Computed values

With r²SCAN shifted to the HSE06 gap, we obtain for Y2Cr3O12 [Fddd] a refractive index at long wavelengths of 2.12, an electronic permittivity of 4.47, a refractive index at 589 nm of 2.21, a birefringence at long wavelengths of 0.106, a birefringence at 589 nm of 0.115 and a Abbe number of 15. Calculations on MgRh₂V [P4/mmm, No. 123] with DFT-r2SCAN yield a mean Bader basin volume (Mg) of 5.1 Å³, a mean Bader basin volume (V) of 9.5 Å³ and a mean Bader basin volume (Rh) of 21.0 Å³. Calculations on Cl₆KMgSm [P3̄1c, No. 163] with r²SCAN+rVV10 yield an electron mass (in the ab plane) of 2.1 m_e and an electron mass (along c) of 7.9 m_e. With DFT-r2SCAN, we obtain for Ga₃Ni₂Sr₃ [C2/m, No. 12] a permittivity at 633 nm (ε1) of -4.8 and a permittivity at 633 nm (ε2) of 11. With r²SCAN+rVV10, we obtain for GdKMgS₃ [P2₁/m, No. 11] a nearest neighbours (Mg–S) of 2.37 Å, a nearest neighbours (Gd–S) of 2.71 Å and a nearest neighbours (K–S) of 3.20 Å. Calculations on Ag3NiBr8 [C2/m] with r²SCAN+U+rVV10 yield a states at the Fermi level of 0.48 per eV per atom. With r²SCAN+rVV10, we obtain for Cs5AgO2Te [P4/mmm] a calculated band gap of 1.27 eV. With DFT-r2SCAN, we obtain for ordered Mg₀.₅Zn₀.₅Ag [P4/mmm, No. 123] a mean Bader charge (Mg) of 1.58 e, a mean Bader charge (Ag) of -0.80 e and a mean Bader charge (Zn) of 0.03 e. With DFT-r2SCAN, we obtain for Al₂Fe₃Ga [Pmmm, No. 47] a quadrupole coupling size (Al) of 4.15 MHz and a highest NQR line (Al) of 1.22 MHz. Calculations on CaPd2Si2 [P4/nmm] with DFT-r2SCAN yield an interband ε2 (3 eV) of 4.9 and an interband ε2 (5 eV) of 6.2. With r²SCAN+U+rVV10, we obtain for AuBr₄Fe [P4̄2c, No. 112] a formation energy of -0.36 eV/atom. Calculations on F₂O₂Sn₃ [Pnma, No. 62] with r²SCAN+rVV10 shifted to the HSE06 gap yield an onset of direct absorption at 1 per μm of 3.08 eV, a calculated onset above band gap of 0.14 eV, an onset of direct absorption at 10 per μm of 3.32 eV, a direct absorption at 589 nm of 0.00 per μm and an efficiency of an ideal solar cell 0.5 μm thick by direct absorption of 3.6 %. With r²SCAN+rVV10, we obtain for the 155Gd Mössbauer spectrum of Cl₆GdK₂Li [Fm3̄m, No. 225] an isomer shift against a source in SmPd3 (Gd) of 0.49 mm/s and a quadrupole coupling (Gd) of 0.00 mm/s. Calculations on NiPt₃Si₄Sr₂ [P4̄m2, No. 115] with DFT-r2SCAN yield a permittivity at 633 nm (ε1) of -8.2 and a permittivity at 633 nm (ε2) of 13. Calculations on LiO₆TaY₂ [R3, No. 146] with DFT-r2SCAN yield an energy above hull of 66 meV/atom, a cohesive energy of 6.86 eV/atom, a density of 5.95 g/cm³ and a formation energy with spin-orbit coupling of -3.380 eV/atom. With DFT-r2SCAN, we obtain for Rh₉Sr₂Y [R3̄m, No. 166] a formation energy of -0.30 eV/atom. Calculations on BaLa2FeN4 [Cmcm] with DFT-HSE06 yield a calculated least direct gap of 0.72 eV. Calculations on indium gallium zinc oxide (ZnInGaO₄) [Cmcm, No. 63] with DFT-r2SCAN yield a field gradient Vzz (Zn) of -6.51 ×10²¹ V/m², a field gradient's asymmetry (Zn) of 0.96, a quadrupole coupling size (Zn) of 19.2 MHz, a highest NQR line (Zn) of 5.11 MHz, a field gradient Vzz (In) of -7.13 ×10²¹ V/m² and a field gradient's asymmetry (In) of 0.05. With DFT-r2SCAN, we obtain for In₂Sn₂Sr [P3̄m1, No. 164] a bulk modulus of 38 GPa. Calculations on C₃₄H₃₀N₂NiO₁₂ [P1̄, No. 2] with r²SCAN+rVV10 yield an electron mass (at 8° from [110]) of 2.7 m_e, an electron mass (at 17° from [1−1−1]) of 20 m_e and an electron mass (at 7° from [01−1]) of 26 m_e. Calculations on K₃O₈PtTl₃ [R3̄m, No. 166] with DFT-r2SCAN yield a mean Bader basin volume (K) of 18.6 Å³, a mean Bader basin volume (Tl) of 17.3 Å³, a mean Bader basin volume (Pt) of 12.8 Å³ and a mean Bader basin volume (O) of 14.1 Å³. Calculations on IO₁₂Tm₆ [R3̄, No. 148] with DFT-r2SCAN yield a volume of 13.1 Å³/atom. With DFT-r2SCAN, we obtain for Ga₂Sc₂Sn [P4/mbm, No. 127] an electrons per atom (filled shells, Sn 5s) of 1.2, a band centre from the Fermi level (filled shells, Sn 5s) of -8.19 eV, an electrons per atom (filled shells, Sn 5p) of 2.8 and a band centre from the Fermi level (filled shells, Sn 5p) of -3.63 eV. Calculations on PPtS₄ [P1̄, No. 2] with r²SCAN+rVV10 yield a formation energy of -0.21 eV/atom. With DFT-r2SCAN, we obtain for Nb₆TaTi₈ [R3̄, No. 148] a states at the Fermi level per eV per atom of its element (Ti 3d) of 1.22, a states at the Fermi level per eV per atom of its element (Ta 5d) of 0.60 and a states at the Fermi level per eV per atom of its element (Nb 4d) of 0.93. With r²SCAN+U shifted to the HSE06 gap, we obtain for CrO₆Sr₂Ta [I4/m, No. 87] an onset of direct absorption at 1 per μm of 4.80 eV, a calculated onset above band gap of 0.86 eV, an onset of direct absorption at 10 per μm of 5.01 eV, a direct absorption at 589 nm of 0.00 per μm and an efficiency of an ideal solar cell 0.5 μm thick by direct absorption of 0.0 %. With DFT-r2SCAN, we obtain for F₆LiPbRb₂ [R3̄m, No. 166] a hole mass (in the ab plane) of 23 m_e. Calculations on CaZnSbH [P3m1] with DFT-r2SCAN yield a hole mass (in the ab plane) of 0.21 m_e and a hole mass (along c) of 1.1 m_e. Calculations on Sr2Te2S5 [P-1] with r²SCAN+rVV10 yield an elastic constant (C44) of 14.5 GPa, an elastic constant (C55) of 14.9 GPa, an elastic constant (C66) of 23.1 GPa, an elastic constant (C14) of 4.3 GPa, an elastic constant (C15) of 10.7 GPa and an elastic constant (C16) of -2.6 GPa. With DFT-r2SCAN, we obtain for Sn₆TmV₆ [P6/mmm, No. 191] (remark: metallic, and in good metals electrons carry most of the heat) a bulk over shear modulus of 1.48, a longitudinal sound speed of 5.46 km/s, a transverse sound speed of 3.25 km/s, a mean sound speed of 3.60 km/s, a Debye temperature of 407 K and a minimum lattice thermal conductivity of 0.96 W/(m K). Calculations on NbTe2 [P63/mmc] with r²SCAN+rVV10 yield a states at the Fermi level of 0.64 per eV per atom. With DFT-r2SCAN, we obtain for LaO₆PuSr₂ [P2₁/c, No. 14] an electron density of states mass of 34 m_e, an effective density of conduction states at 300 K of 5e+21 per cm³, a distance to the next conduction band of its spin of 0.00 eV, a hole mass of 8.6 m_e, a hole density of states mass of 7.2 m_e and an effective density of valence states at 300 K of 4.8e+20 per cm³.